DFT results

Crystal	Space group	Method	Thin-film extinction coefficient (k) at λ = 365 nm	n (film, λ = 365 nm)
rubidium lithium beryllium telluride RbLiBeTe2	Cmme, orthorhombic	r2SCAN+rVV10 with the gap of HSE06, with independent particles	0.00	2.72
lithium nickel titanium oxide Li2NiTiO4	P2/m, monoclinic	r2SCAN+U with the gap of HSE06, with independent particles	0.01	2.33
Ti4SiN3	P63/mmc, hexagonal	r2SCAN, with independent particles	1.81	1.82
1T-rhodium ditelluride	P-3m1, trigonal	r2SCAN+D4, with independent particles	2.66	1.71